DFT results

| compound | symmetry | method | remark | formation energy referenced to the P6222 phases of TiO<sub>2</sub> and GeO<sub>2</sub> [meV per atom] |
|---|---|---|---|---|
| TiGe2O6 | C222 | vdW-DF-cx | doubtful: the cell and its end members may not have kept one structure | -22.74 |